DFT results

BaSr2CaZr2Ti2O12 (R3m) | DFT (r2SCAN) | directionally averaged hole effective mass (harmonic mean) 1.396 m₀
LaYSbP (R3m, No. 160) | hybrid DFT (HSE06) | wavenumber of the lowest-lying optical phonon at the Brillouin zone centre (negative if imaginary) 103.0 1/cm
BaFeSbO6 (P312) | DFT-PBEsol | enthalpy of formation -1.80 eV per atom
Ag2HgSiSTe3 (Cm, No. 8) | DFT (LDA) | calculated band gap 0.26 eV